formula & system & functional & remark & result \\
\hline
hydrogenated amorphous silicon carbonitride (SiCN:H) with 21% H (modelled as Si46N32C26H28) & one HCl molecule, at one cell's lowest site, centred 2.33 Å from the nearest atom of the undisturbed glass, closest contact H to H 1.31 Å, at rest & r2SCAN+rVV10 & the glass is a bond-switching model; for the intact gas, which may also react with the glass & highest harmonic frequency from the guest-only partial Hessian 2250 1/cm; rigid-host harmonic frequency ω of guest mode 2 (in descending order of frequency) 530 1/cm; 3rd highest guest harmonic frequency in the frozen-host approximation 480 1/cm; 4th highest harmonic vibrational wavenumber of the guest in the rigid glass 170 1/cm; 5th highest harmonic vibrational wavenumber of the guest in the rigid glass 130 1/cm; 6th highest harmonic vibrational wavenumber of the guest in the rigid glass 60 1/cm \\
organosilicate glass (SiCOH) with two methyl groups to three Si (modelled as Si27C18O45H54) & one CH4 molecule, at one cell's lowest site, centred 2.58 Å from the nearest atom of the undisturbed glass, closest contact H to H 2.34 Å, at rest & r2SCAN+rVV10 & the glass is a bond-switching model & 7th highest harmonic vibrational wavenumber of the guest in the rigid glass 1320 1/cm; 8th highest harmonic vibrational wavenumber of the guest in the rigid glass 1320 1/cm; 9th highest harmonic vibrational wavenumber of the guest in the rigid glass 1310 1/cm; 10th highest harmonic vibrational wavenumber of the guest in the rigid glass 250 1/cm; 11th highest harmonic vibrational wavenumber of the guest in the rigid glass 220 1/cm; 12th highest harmonic vibrational wavenumber of the guest in the rigid glass 180 1/cm \\
glassy SiO$_2$ of low density & one Cl2 molecule, guest at the saddle point in one glass model's migration bottleneck, inside a ring with 9 Si and 9 O members, centred 2.82 Å from the nearest atom before gas insertion, tightest contact Cl to O 2.96 Å & r2SCAN+rVV10 & the glass is a bond-switching model & highest harmonic frequency from the guest-only partial Hessian 550 1/cm; rigid-host harmonic frequency ω of guest mode 2 (in descending order of frequency) 150 1/cm; 3rd highest guest harmonic frequency in the frozen-host approximation 130 1/cm; 4th highest harmonic vibrational wavenumber of the guest in the rigid glass 110 1/cm; 5th highest harmonic vibrational wavenumber of the guest in the rigid glass 80 1/cm \\
amorphous HfAl2O5 & one He atom, at one cell's lowest site, centred 2.28 Å from the nearest atom of the undisturbed glass, closest contact He to O 2.36 Å, at rest & r2SCAN+rVV10 & a learned potential made the glass & highest harmonic frequency from the guest-only partial Hessian 440 1/cm; rigid-host harmonic frequency ω of guest mode 2 (in descending order of frequency) 300 1/cm; 3rd highest guest harmonic frequency in the frozen-host approximation 210 1/cm \\
amorphous Ga2O3 & one He atom, at one cell's bottleneck, in a ring of 5 Ga and 5 O atoms, centred 1.52 Å from the nearest atom of the undisturbed glass, closest contact He to O 1.98 Å, at the transition state & r2SCAN+rVV10 & a learned potential made the glass & highest harmonic frequency from the guest-only partial Hessian 870 1/cm; rigid-host harmonic frequency ω of guest mode 2 (in descending order of frequency) 410 1/cm \\
non-crystalline TiO$_2$ & one Ar atom, site of lowest insertion energy in one supercell, nearest atom of the unperturbed glass 2.11 Å from its center, tightest contact Ar–O 2.61 Å, thermal motion neglected & r2SCAN+rVV10 & a learned potential made the glass & highest harmonic frequency from the guest-only partial Hessian 210 1/cm; rigid-host harmonic frequency ω of guest mode 2 (in descending order of frequency) 200 1/cm; 3rd highest guest harmonic frequency in the frozen-host approximation 130 1/cm \\
non-crystalline Nb$_2$O$_5$ & one Ne atom, guest at the saddle point in one glass model's migration bottleneck, inside a ring with 6 Nb and 6 O members, centred 2.04 Å from the nearest atom before gas insertion, tightest contact Ne to O 2.56 Å & r2SCAN+rVV10 & a learned potential made the glass; bonds of the glass change & highest harmonic frequency from the guest-only partial Hessian 220 1/cm; rigid-host harmonic frequency ω of guest mode 2 (in descending order of frequency) 160 1/cm \\
H-free a-SiO_xC_y with 9 at.% C (cell composition Si$_{42}$C$_{10}$O$_{64}$) & one Ne atom, site of lowest insertion energy in one supercell, nearest atom of the unperturbed glass 3 Å from its center, tightest contact Ne–O 3.01 Å, thermal motion neglected & r2SCAN+rVV10 & the glass is a bond-switching model & highest harmonic frequency from the guest-only partial Hessian 70 1/cm; rigid-host harmonic frequency ω of guest mode 2 (in descending order of frequency) 50 1/cm; 3rd highest guest harmonic frequency in the frozen-host approximation 40 1/cm \\
a-C:H with a hydrogen content of 36 at.% (simulation cell C$_{96}$H$_{54}$) & one H2O molecule, at one cell's bottleneck, in a ring of 26 C atoms, centred 1.39 Å from the nearest atom of the undisturbed glass, closest contact H to H 1.83 Å, at the transition state & r2SCAN+rVV10 & the glass is a bond-switching model; for the intact gas, which may also react with the glass & highest harmonic frequency from the guest-only partial Hessian 3780 1/cm; rigid-host harmonic frequency ω of guest mode 2 (in descending order of frequency) 3600 1/cm; 3rd highest guest harmonic frequency in the frozen-host approximation 1650 1/cm; 4th highest harmonic vibrational wavenumber of the guest in the rigid glass 600 1/cm; 5th highest harmonic vibrational wavenumber of the guest in the rigid glass 500 1/cm; 6th highest harmonic vibrational wavenumber of the guest in the rigid glass 420 1/cm \\
hydrogenated amorphous silicon carbide (SiC:H) with 42% H (modelled as Si40C44H60) & one H2O molecule, at one cell's lowest site, centred 2.45 Å from the nearest atom of the undisturbed glass, closest contact H to H 1.74 Å, at rest & r2SCAN+rVV10 & the glass is a bond-switching model & 7th highest harmonic vibrational wavenumber of the guest in the rigid glass 220 1/cm; 8th highest harmonic vibrational wavenumber of the guest in the rigid glass 120 1/cm; 9th highest harmonic vibrational wavenumber of the guest in the rigid glass 110 1/cm \\
non-crystalline Zr$_2$Al$_2$O$_7$ & one H2O molecule, site of lowest insertion energy in one supercell, nearest atom of the unperturbed glass 1.09 Å from its center, tightest contact H–O 1.35 Å, thermal motion neglected & r2SCAN+rVV10 & a learned potential made the glass; bonds of the glass change; for the intact gas, which may also react with the glass & highest harmonic frequency from the guest-only partial Hessian 2810 1/cm; rigid-host harmonic frequency ω of guest mode 2 (in descending order of frequency) 2260 1/cm; 3rd highest guest harmonic frequency in the frozen-host approximation 1640 1/cm; 4th highest harmonic vibrational wavenumber of the guest in the rigid glass 1180 1/cm; 5th highest harmonic vibrational wavenumber of the guest in the rigid glass 1060 1/cm; 6th highest harmonic vibrational wavenumber of the guest in the rigid glass 880 1/cm \\
amorphous SiOₓ with x = 1.75 (modelled as Si40O70) & one Ar atom, at one cell's lowest site, centred 3.38 Å from the nearest atom of the undisturbed glass, closest contact Ar to O 3.41 Å, at rest & r2SCAN+rVV10 & the glass is a bond-switching model & highest harmonic frequency from the guest-only partial Hessian 50 1/cm; rigid-host harmonic frequency ω of guest mode 2 (in descending order of frequency) 40 1/cm \\
amorphous Si4O5N2 & one N2 molecule, at one cell's bottleneck, in a ring of 7 Si, 3 N and 4 O atoms, centred 2.18 Å from the nearest atom of the undisturbed glass, closest contact N to O 2.36 Å, at the transition state & r2SCAN+rVV10 & a learned potential made the glass & highest harmonic frequency from the guest-only partial Hessian 2450 1/cm; rigid-host harmonic frequency ω of guest mode 2 (in descending order of frequency) 430 1/cm; 3rd highest guest harmonic frequency in the frozen-host approximation 370 1/cm; 4th highest harmonic vibrational wavenumber of the guest in the rigid glass 230 1/cm; 5th highest harmonic vibrational wavenumber of the guest in the rigid glass 140 1/cm \\
FSG dielectric (SiOF) with [F] = 7 at.% (Si$_{36}$F$_8$O$_{68}$) & one Ne atom, site of lowest insertion energy in one supercell, nearest atom of the unperturbed glass 2.92 Å from its center, tightest contact Ne–O 2.94 Å, thermal motion neglected & r2SCAN+rVV10 & the glass is a bond-switching model & highest harmonic frequency from the guest-only partial Hessian 90 1/cm; rigid-host harmonic frequency ω of guest mode 2 (in descending order of frequency) 60 1/cm; 3rd highest guest harmonic frequency in the frozen-host approximation 40 1/cm \\
sp²-hybridized amorphous BN & one Ne atom, site of lowest insertion energy in one supercell, nearest atom of the unperturbed glass 2.9 Å from its center, tightest contact Ne–B 2.93 Å, thermal motion neglected & r2SCAN+rVV10 & the glass is a bond-switching model; bonds of the glass change; counted from a lower form of the glass & highest harmonic frequency from the guest-only partial Hessian 110 1/cm; rigid-host harmonic frequency ω of guest mode 2 (in descending order of frequency) 80 1/cm; 3rd highest guest harmonic frequency in the frozen-host approximation 50 1/cm \\
a-SiCN:H (39 at.% H, Si$_{36}$N$_{22}$C$_{28}$H$_{54}$) & one CH4 molecule, transition state at the bottleneck of one cell, ring of 12 Si, 5 C and 7 N atoms, centered 1.4 Å from the nearest atom of the unperturbed glass, shortest contact H–H 1.85 Å & r2SCAN+rVV10 & the glass is a bond-switching model & highest harmonic frequency from the guest-only partial Hessian 3260 1/cm; rigid-host harmonic frequency ω of guest mode 2 (in descending order of frequency) 3200 1/cm; 3rd highest guest harmonic frequency in the frozen-host approximation 3130 1/cm; 4th highest harmonic vibrational wavenumber of the guest in the rigid glass 3020 1/cm; 5th highest harmonic vibrational wavenumber of the guest in the rigid glass 1580 1/cm; 6th highest harmonic vibrational wavenumber of the guest in the rigid glass 1550 1/cm \\
hydrogenated amorphous silicon, with 10% H (modelled as H12Si108) & one HF molecule, at one cell's bottleneck, in a ring of 10 Si atoms, centred 2.08 Å from the nearest atom of the undisturbed glass, closest contact H to Si 2.29 Å, at the transition state & r2SCAN+rVV10 & a learned potential made the glass; for the intact gas, which may also react with the glass & highest harmonic frequency from the guest-only partial Hessian 3090 1/cm; rigid-host harmonic frequency ω of guest mode 2 (in descending order of frequency) 580 1/cm; 3rd highest guest harmonic frequency in the frozen-host approximation 570 1/cm; 4th highest harmonic vibrational wavenumber of the guest in the rigid glass 320 1/cm; 5th highest harmonic vibrational wavenumber of the guest in the rigid glass 300 1/cm \\
organosilicate glass (SiCOH) with CH3/Si = 1/3 (Si$_{30}$C$_{10}$O$_{55}$H$_{30}$ model) & one CO molecule, site of lowest insertion energy in one supercell, nearest atom of the unperturbed glass 3.34 Å from its center, tightest contact C–H 2.93 Å, thermal motion neglected & r2SCAN+rVV10 & the glass is a bond-switching model & highest harmonic frequency from the guest-only partial Hessian 2190 1/cm; rigid-host harmonic frequency ω of guest mode 2 (in descending order of frequency) 120 1/cm; 3rd highest guest harmonic frequency in the frozen-host approximation 80 1/cm; 4th highest harmonic vibrational wavenumber of the guest in the rigid glass 60 1/cm; 5th highest harmonic vibrational wavenumber of the guest in the rigid glass 50 1/cm; 6th highest harmonic vibrational wavenumber of the guest in the rigid glass 30 1/cm \\
BPSG with an atomic ratio B:P:Si = 3:2:14 (modeled as Si$_{28}$B$_6$P$_4$O$_{75}$) & one NH3 molecule, site of lowest insertion energy in one supercell, nearest atom of the unperturbed glass 2.18 Å from its center, tightest contact N–B 1.67 Å, thermal motion neglected & r2SCAN+rVV10 & the glass is a bond-switching model & highest harmonic frequency from the guest-only partial Hessian 3530 1/cm; rigid-host harmonic frequency ω of guest mode 2 (in descending order of frequency) 3480 1/cm; 3rd highest guest harmonic frequency in the frozen-host approximation 3390 1/cm; 4th highest harmonic vibrational wavenumber of the guest in the rigid glass 1630 1/cm; 5th highest harmonic vibrational wavenumber of the guest in the rigid glass 1600 1/cm; 6th highest harmonic vibrational wavenumber of the guest in the rigid glass 1360 1/cm \\
Si$_{22}$C$_{22}$O$_{33}$H$_{66}$ supercell representing low-k OSG (SiCOH) with one terminal methyl per Si & one CO molecule, site of lowest insertion energy in one supercell, nearest atom of the unperturbed glass 2.7 Å from its center, tightest contact O–H 2.52 Å, thermal motion neglected & r2SCAN+rVV10 & the glass is a bond-switching model & highest harmonic frequency from the guest-only partial Hessian 2180 1/cm; rigid-host harmonic frequency ω of guest mode 2 (in descending order of frequency) 150 1/cm; 3rd highest guest harmonic frequency in the frozen-host approximation 130 1/cm; 4th highest harmonic vibrational wavenumber of the guest in the rigid glass 90 1/cm; 5th highest harmonic vibrational wavenumber of the guest in the rigid glass 80 1/cm; 6th highest harmonic vibrational wavenumber of the guest in the rigid glass 60 1/cm \\
P-doped silica glass (PSG, atomic P/Si = 1/8, Si$_{32}$P$_4$O$_{74}$ supercell) & one Ne atom, at the transition state in one cell's bottleneck window, ringed by 10 silicon, 1 phosphorus and 11 oxygen atoms, centered 2.21 Å from the nearest atom of the unperturbed matrix, closest approach 2.41 Å between neon and oxygen & r2SCAN+rVV10 & the glass is a bond-switching model & highest harmonic frequency from the guest-only partial Hessian 230 1/cm; rigid-host harmonic frequency ω of guest mode 2 (in descending order of frequency) 170 1/cm \\
amorphous SiO$_2$ (OH/Si = 1/6, modeled as Si$_{36}$O$_{75}$H$_6$) & one CH4 molecule, site of lowest insertion energy in one supercell, nearest atom of the unperturbed glass 3 Å from its center, tightest contact H–O 2.53 Å, thermal motion neglected & r2SCAN+rVV10 & the glass is a bond-switching model & 13th highest harmonic vibrational wavenumber of the guest in the rigid glass 150 1/cm; 14th highest harmonic vibrational wavenumber of the guest in the rigid glass 100 1/cm; 15th highest harmonic vibrational wavenumber of the guest in the rigid glass 100 1/cm \\
non-crystalline Ta$_2$O$_5$ & one H2 molecule, site of lowest insertion energy in one supercell, nearest atom of the unperturbed glass 2.5 Å from its center, tightest contact H–O 2.18 Å, thermal motion neglected & r2SCAN+rVV10 & a learned potential made the glass & highest harmonic frequency from the guest-only partial Hessian 4300 1/cm; rigid-host harmonic frequency ω of guest mode 2 (in descending order of frequency) 510 1/cm; 3rd highest guest harmonic frequency in the frozen-host approximation 460 1/cm; 4th highest harmonic vibrational wavenumber of the guest in the rigid glass 370 1/cm; 5th highest harmonic vibrational wavenumber of the guest in the rigid glass 330 1/cm; 6th highest harmonic vibrational wavenumber of the guest in the rigid glass 230 1/cm \\
non-crystalline InGaZnO$_4$ & one He atom, at one cell's bottleneck, in a ring of 1 Ga, 1 In, 2 Zn and 4 O atoms, centred 1.58 Å from the nearest atom of the undisturbed glass, closest contact He to Zn 1.85 Å, at the transition state & r2SCAN+rVV10 & a learned potential made the glass & highest harmonic frequency from the guest-only partial Hessian 870 1/cm; rigid-host harmonic frequency ω of guest mode 2 (in descending order of frequency) 400 1/cm \\
amorphous ZrO2 & one H2 molecule, at one cell's lowest site, centred 2.21 Å from the nearest atom of the undisturbed glass, closest contact H to O 2.28 Å, at rest & r2SCAN+rVV10 & a learned potential made the glass; bonds of the glass change; for the intact gas, which may also react with the glass & highest harmonic frequency from the guest-only partial Hessian 4300 1/cm; rigid-host harmonic frequency ω of guest mode 2 (in descending order of frequency) 680 1/cm; 3rd highest guest harmonic frequency in the frozen-host approximation 660 1/cm; 4th highest harmonic vibrational wavenumber of the guest in the rigid glass 520 1/cm; 5th highest harmonic vibrational wavenumber of the guest in the rigid glass 470 1/cm; 6th highest harmonic vibrational wavenumber of the guest in the rigid glass 300 1/cm \\